Simulation summary

Crystal & Symmetry & Case & Functional & Remark & Result \\
\hline
Ga2FeAsS3 & Cm & on the lattice of Ga2AlAsS3 & HSE & - & magnetization M 0.71 μB per atom \\
CaYIr4 & F-43m & +3% biaxial strain parallel to (001) & HSE & without LO-TO splitting & ω_max(Γ) 233 cm^-1 \\
MnRhPtSn & F-43m & - & HSE & - & minimum optical phonon frequency ω_min at the Γ point (imaginary modes negative) 116.7 cm^-1 \\
hexagonal perovskite CsMgCl3 & - & - & GGA-PBEsol & - & atomic volume 27.6 Å^3/atom \\